(2×1)-reconstructed Si(100) with one H on every dimer atom after H→F exchange of 1.7 per nm², simulation cell with a 1.18 nm² cross-section parallel to the surface / r2SCAN+rVV10 (remark: from a provisional projection) / baseline mean ICOHP per surviving Si–Si back bond, prior to modification, surface Si that goes on to bond 1 added F -5.35 eV / mean ICOHP per intact Si–Si back bond in the modified surface, surface Si carrying 1 added F -5.48 eV
a-Si₃N₄ with mixed NH₂/NH termination (restructured, HF uptake of 1.7 molecules nm⁻²), simulation cell with a 1.16 nm² cross-section parallel to the surface / r2SCAN+rVV10 (remark: a rebuilt layer, which a real surface needn't reach; from a provisional projection; one patch of a glass that a learned potential made) / back-bond strength as mean ICOHP before modification, N–Si bonds that stay intact at surface N bonding to 1 added H -7.58 eV / mean ICOHP per intact N–Si back bond in the modified surface, surface N carrying 1 added H -8.32 eV
OH-bearing a-SiO₂ + 4.1 HF(ads)/nm² in a rearranged geometry, simulation cell with a 1.45 nm² cross-section parallel to the surface / r2SCAN+rVV10 (remark: a rebuilt layer, which a real surface needn't reach; from a provisional projection; one patch of a glass that a learned potential made) / back-bond strength as mean ICOHP before modification, O–Si bonds that stay intact at surface O bonding to 1 added H -8.81 eV / mean ICOHP per intact O–Si back bond in the modified surface, surface O carrying 1 added H -9.22 eV
rearranged form of bare C54-TiSi2(001), after adsorbing 15.3 Cl per nm², simulation cell with a 1.57 nm² cross-section parallel to the surface / r2SCAN+rVV10 (remark: a rebuilt layer, which a real surface needn't reach; from a provisional projection) / average ICOHP of the intact Ti–Si back bonds before surface modification (lifted surface Ti bonded to 5 added Cl) -2.03 eV / mean ICOHP of unbroken Ti–Si backbonds after surface modification (lifted surface Ti bound to 5 added Cl) -2.18 eV